Simulation summary

| crystal | space group | system | theory | result |
|---|---|---|---|---|
| hexagonal NbAu2 | P6/mmm, no. 191 | Ge_Au center, on 1 of 18 sublattice sites | r2SCAN | unit-cell parameter a 4.642 Å; c 2.766 Å; mean dopant–neighbour distance over the 11 closest atoms 2.864 Å; relative change in volume per atom -0.031 % |
| Nb5Ir7 | Pmm2 | - | r2SCAN | unit-cell parameter a 2.828 Å; b 13.69 Å; c 4.827 Å |
| triclinic Pd13B2 | P-1, no. 2 | - | r2SCAN | unit-cell parameter a 4.899 Å; b 6.302 Å; c 7.593 Å |
| orthorhombic HfPd2Cu | Pmmn, no. 59 | - | r2SCAN | unit-cell parameter a 4.568 Å; b 5.554 Å; c 4.823 Å |